First-principles data

YScNiRu (space group F-43m) | r2SCAN | wavelength (dip in reflectance): 480 nm | reflectance (dip in reflectance): 40 %
rhombohedral CeLi4S8Y3 (space group R-3m) | r2SCAN shifted to the HSE06 gap | calculated onset above band gap: 0.43 eV | onset of direct absorption at 10 per μm: 5.36 eV | direct absorption at 589 nm: 0.00 per μm | efficiency of an ideal solar cell 0.5 μm thick by direct absorption: 5.9 %